First-principles data

Compound & System & Functional & Remark & Mo 3d binding energy shift with respect to the pristine bulk [eV] \\
\hline
2H-MoS$_{2}$ & Se–C complex (Se$_{S}$–C$_{S}$), 2H polytype, at the measured lattice, charge 0, atom: Mo with 1 C at 2.02 Å, 4 S at 2.40 to 2.41 Å and 1 Se at 2.55 Å, 2.0 Å from the defect & PBEsol ΔSCF on r²SCAN geometries & such values missed their lab check, which had only other elements & -0.22 \\